DFT results

Task: estimate the r²SCAN with semicore states result for an O atom (bonded to 1 Ga and 2 Zn at 1.83 to 1.97 Å) in amorphous oxide with a metal composition of In:Ga:Zn = 1:3:6 (sample 1, generated by quenching, no defect introduced) (remark: such values missed their lab check; a learned potential made the glass).
Answer: C_Q(¹⁷O) 5.14 MHz

Task: estimate the r²SCAN result for an O atom (bonded to 2 In and 1 Ga; to 1 In and 1 Ga without the defect; 3.77 Å from the defect) at an O vacancy holding two H (charge +2; as one H on metal and a hydroxyl; the missing O was bonded to 3 In and 1 Zn; nearest metals In at 2.0 Å, Zn at 2.1 Å, In at 2.3 Å, In at 2.7 Å and Ga at 3.1 Å) in amorphous In-Ga-Zn oxide (In:Ga:Zn = 4:2:3) (remark: such values missed their lab check; a learned potential made the glass).
Answer: C_Q(¹⁷O) 5.83 MHz and EFG asymmetry parameter η 0.37